Computed values

crystal	symmetry	theory	bulk modulus [GPa]	experimental value
C15H9ClO	P21	r2SCAN+rVV10	13	-
Sr2Rh3PdSn4	#115	DFT-r2SCAN	95	-
MgZrPtZn	F-43m	DFT-r2SCAN	128	-
La6N5	#12	DFT-r2SCAN	92	-
ErSF	#129	DFT-r2SCAN	122	-
Y6Sb3AsS2	#12	r2SCAN+rVV10	77	-
Y3In3ZrTe8	#166	r2SCAN+rVV10	29	-
CaInGa6	Pmm2	DFT-r2SCAN	53	-
normal spinel magnesium orthostannate	-	DFT-r2SCAN	158	-
PdPtCuIn	#47	DFT-r2SCAN	171	-
CuPdP2O7	#15	DFT-r2SCAN	64	-
tantalum	#223	DFT-r2SCAN	206	Ta (phase not stated): bulk modulus = 200 GPa (measurement temperature between 1 and 300 K)
YSc2Se4	#10	DFT-r2SCAN	63	-
Y3Ni2Rh2Si4	Immm	DFT-r2SCAN	138	-
thortveitite-type magnesium pyrophosphate	-	DFT-r2SCAN	130	-
Fe3CoSi4	#146	DFT-r2SCAN	224	-
Ti2Mo2Rh	#139	DFT-r2SCAN	213	-
EuRh2As2	#139	DFT-r2SCAN	85	-
Sr2PdAu3Ge4	P-4m2	DFT-r2SCAN	83	-
yttrium calcium oxyborate	#8	DFT-r2SCAN	109	-
Ta2CoIr5	#38	DFT-r2SCAN	320	-
Ti2NiP5	#62	DFT-r2SCAN	144	-
La2CoPtC	P4/mmm	DFT-r2SCAN	101	-
La6NiBi2	#189	r2SCAN+rVV10	45	-
ScMgPdSn	#216	DFT-r2SCAN	85	-
BaNi2Zn3	#63	DFT-r2SCAN	78	-
Nb3PdCu	#107	DFT-r2SCAN	183	-
CrAsSe	P213	DFT-r2SCAN	89	-
C2H3O7PU	#14	r2SCAN+rVV10	36	-
germanium monosulfide	#11	r2SCAN+rVV10	28	GeS (alpha-SnS type, Pnma): bulk modulus = 40.7 GPa
Ca2PtIn	#123	DFT-r2SCAN	49	-
C22H24N4O4Zn	#2	r2SCAN+rVV10	14	-